Computed values

Ag₂MgTeSe₄ (Imma), (110) face, film thickness 13.9 Å; DFT-r2SCAN (remark: doubtful: it includes the strain energy of another functional's geometry); specific surface energy 0.3 J/m^2
Ga₂Pt₉Y (P4/mmm), neutral H interstitial, 24-atom supercell, elemental reference states; DFT-HSE06 (remark: doubtful: it includes the strain energy of another functional's geometry); ΔE_f 0.0 eV
ZnHfMg (P4/nmm), (100) face, film thickness 6.4 Å; HSEsol+SOC; density of states within about 0.2 eV of the Fermi energy 0.544 states/eV per atom
rhombohedral barium bismuthate, (112̄0) face, film thickness 9.3 Å; DFT-r2SCAN; specific surface energy 0.6 J/m^2
Mn₃Sb, (111) thin film, ~9 Å thick, outermost Mn replaced by Fe; DFT-HSE06; density of states within about 0.2 eV of the Fermi energy 0.368 states/eV per atom; spin polarization around the Fermi energy -36.98 %; maximum local spin moment 3.573 μB
ordered Hg₀.₅Zn₀.₅Se (I4̄2d); Stillinger-Weber (force field); lowest q = 0 optical phonon frequency ν_opt (minus sign if imaginary) 73.24 cm^-1
In₂ZnTi (P4/mmm), Ga dopant on a Zn site, on 1 of 8 sublattice sites; optB88-vdW (remark: doubtful: it includes the strain energy of another functional's geometry); substitutional energy 0.2 eV
CoTi (Pnma), neutral Co vacancy defect, 32-atom supercell, Co-rich conditions; MACE-MPA-0 (machine-learned potential); ΔE_f 1.5 eV